Simulation summary

With PBEsol on HSE06 geometries, we obtain for a germanium substitutional neighboring chromium in an interstitial position (Ge_Si–Cr_i) in diamond cubic silicon (Fd-3m) (charge +1, spin 5/2, about C2v symmetry, nucleus: Si with 4 Si at 2.35 to 2.42 Å and 1 Cr at 2.74 Å, 2.74 Å from the atom with the most spin) (remark: the isotropic part lacks core polarization) an isotropic hyperfine constant a(²⁹Si) of 1.71 MHz and an anisotropic part b of the silicon-29 hyperfine interaction (where A∥ = a + 2b) of -1.67 MHz.